Within PBEsol+D3, a neutral indium vacancy defect (VIn) in MgInGaO₄ (Imma) (supercell of 28 atoms) is found to have a net spin moment of the cell of 3 μB and a largest spin moment on one atom of 0.615 μB.
Within r2SCAN, a neutral phosphorus vacancy defect (VP) in Li₂BaCaP₂ (P3̄m1) (supercell of 54 atoms) (remark: doubtful) is found to have a net spin moment of the cell of 0.162 μB and a largest spin moment on one atom of 0.008 μB.